Relaxed structures from a DFT study of the aqueous oxidation of the Al-N bond of Al(OH)2(H2O)-NH2 (a cluster model of AlN) by Br2; 3 further explicit waters, multistep oxidation

They can include metastable forms and fragments. Learned potentials proposed many of the starting structures.

The reactants' complex (1 Al, 2 Br, 12 H, 1 N and 6 O atoms, singlet), relaxed in B3LYP-D4 in a continuum of water:
22
pbc="F F F"
O 0.605 -0.516 -1.017
Al -0.38 -1.149 0.335
O -2.114 -1.463 0.113
O 0.385 -1.36 1.926
N 0.013 -3.105 -0.104
Br -1.967 2.243 -1.14
Br -3.01 3.542 -2.827
O -0.817 0.835 0.773
O 1.211 2.42 1.173
O 2.028 1.696 -1.281
H 1.026 -1.175 -1.585
H -2.735 -0.735 0.236
H 0.412 -0.589 2.505
H -0.306 -3.381 -1.037
H 1.01 -3.335 -0.057
H -0.457 -3.73 0.556
H -1.435 0.923 1.519
H -0.027 1.432 0.998
H 1.848 2.087 1.824
H 1.627 2.252 0.284
H 1.618 2.243 -1.967
H 1.465 0.866 -1.227

The products' complex (1 Al, 2 Br, 12 H, 1 N and 6 O atoms, singlet), relaxed in B3LYP-D4 in a continuum of water:
22
pbc="F F F"
O -0.872 0.64 -3.46
Al -0.384 0.546 -1.797
O -1.612 0.923 -0.589
O 1.036 1.426 -1.267
N -0.824 0.47 1.888
Br -1.212 -2.678 2.592
Br -1.528 1.71 3.141
O 0.085 -1.236 -1.649
O 1.247 -1.982 0.478
O 1.812 0.627 1.158
H -1.308 1.442 -3.776
H -2.521 0.639 -0.76
H -1.238 0.658 0.904
H 1.781 1.486 -1.881
H -1.038 -0.515 2.201
H 0.22 0.595 1.814
H 0.546 -1.578 -0.781
H -0.524 -1.922 -1.967
H 1.596 -1.128 0.828
H 0.56 -2.262 1.127
H 2.547 1.127 1.543
H 1.63 1.009 0.252

An intermediate (1 Al, 2 Br, 12 H, 1 N and 6 O atoms, singlet), relaxed in B3LYP-D4 in a continuum of water:
22
pbc="F F F"
O -0.014 3.386 1.638
Al -0.157 1.784 0.973
O -1.233 0.657 1.775
O 1.355 0.892 0.771
N -0.851 2.135 -0.8
Br -1.437 -1.99 -3.297
Br -1.131 0.416 -1.879
O 1.625 -2.207 -2.029
O 1.369 -1.593 0.481
O -1.041 -1.941 1.277
H 0.3 3.489 2.547
H -2.096 0.974 2.075
H -1.21 -0.971 1.465
H 2.131 1.352 0.423
H -0.23 2.713 -1.378
H -1.762 2.607 -0.801
H 0.738 -2.215 -2.458
H 1.976 -3.102 -2.16
H 0.41 -1.829 0.767
H 1.47 -1.842 -0.5
H -1.631 -2.17 0.542
H 1.418 -0.544 0.569

An intermediate (1 Al, 2 Br, 12 H, 1 N and 6 O atoms, singlet), relaxed in B3LYP-D4 in a continuum of water:
22
pbc="F F F"
O -0.274 3.371 1.736
Al -0.079 1.865 0.915
O -1.201 0.604 1.611
O 1.438 1.021 0.859
N -0.705 2.182 -0.877
Br -1.757 -2.208 -2.606
Br -1.167 0.383 -1.761
O 1.579 -2.326 -2.117
O 1.559 -1.701 0.598
O -1.067 -1.825 0.991
H 0.042 3.469 2.644
H -2.081 0.846 1.943
H -1.195 -0.416 1.347
H 2.218 1.477 0.515
H -0.007 2.625 -1.487
H -1.555 2.753 -0.944
H 0.624 -2.387 -2.33
H 1.929 -3.212 -2.301
H -0.074 -1.892 0.855
H 1.637 -1.909 -0.361
H -1.449 -2.008 0.113
H 1.583 -0.713 0.658

An intermediate (1 Al, 2 Br, 12 H, 1 N and 6 O atoms, singlet), relaxed in B3LYP-D4 in a continuum of water:
22
pbc="F F F"
O 0.076 -1.28 -0.786
Al 1.108 -0.547 0.446
O 2.841 -0.689 0.668
O 1.364 0.988 -0.695
N 0.234 0.56 1.804
Br -1.741 0.835 1.323
Br -4.365 1.049 0.356
O -2.06 -0.147 -2.029
O -0.461 2.019 -2.228
O 0.787 -2.17 1.638
H -0.183 -2.201 -0.651
H 3.177 -1.392 1.238
H 1.958 1.697 -0.405
H 0.661 1.4 -1.301
H 0.231 0.169 2.752
H 0.62 1.506 1.878
H -1.332 -0.592 -1.517
H -2.743 0.089 -1.372
H -0.153 2.131 -3.141
H -1.128 1.281 -2.26
H -0.117 -2.499 1.777
H 1.227 -2.208 2.505

An intermediate (1 Al, 2 Br, 12 H, 1 N and 6 O atoms, singlet), relaxed in B3LYP-D4 in a continuum of water:
22
pbc="F F F"
O -0.377 1.378 -0.139
Al -0.541 -0.131 0.992
O 1.643 -0.955 -1.815
O 0.113 -1.633 0.334
N -2.313 -0.444 -0.11
Br -3.757 0.795 0.122
Br -1.08 0.667 -3.116
O 3.02 0.594 -0.063
O -1.319 0.036 2.544
O 1.146 0.437 1.722
H -0.555 1.288 -1.125
H 0.994 -0.464 -2.357
H -0.478 -2.348 0.063
H 1.459 -0.02 2.518
H -2.116 -0.421 -1.129
H 0.366 1.997 -0.03
H 3.146 1.501 -0.381
H 2.579 0.105 -0.809
H -2.236 -0.234 2.67
H 1.096 -1.292 -1.057
H 1.929 0.513 1.076
H -2.717 -1.368 0.09

An intermediate (1 Al, 2 Br, 12 H, 1 N and 6 O atoms, singlet), relaxed in B3LYP-D4 in a continuum of water:
22
pbc="F F F"
O 0.87 -0.595 1.239
Al -0.651 0.447 0.441
O -0.474 1.526 1.879
O -2.147 1.064 -0.353
N -1.866 -0.767 1.656
Br -2.526 -2.496 1.143
Br 2.3 -2.587 -0.906
O 2.446 0.449 -2.186
O 0.6 1.507 -0.633
O -0.516 -0.966 -0.918
H 1.451 -1.186 0.698
H -1.174 2.188 1.951
H -2.006 1.767 -0.999
H 0.278 -1.532 -1.085
H -1.388 -0.926 2.549
H 1.451 -0.085 1.826
H 2.504 -0.498 -1.921
H 2.192 0.433 -3.122
H 1.048 2.206 -0.132
H 1.287 1.093 -1.241
H -0.969 -0.817 -1.762
H -2.708 -0.225 1.879
